First-principles data

Calculations on Ag15Al16Se24S8Br in P1 with r2SCANh yield a formation enthalpy of -0.8 eV atom⁻¹.

Calculations on RbNaO in P4/nmm with DFT-r2SCAN yield a formation enthalpy of -1.2 eV atom⁻¹.

With DFT-r2SCAN, we obtain for CsTi5O8 in P1 a formation enthalpy of -3.0 eV atom⁻¹.

Calculations on LiV3O8 in P21/m with DFT-r2SCAN yield a formation enthalpy of -2.5 eV atom⁻¹.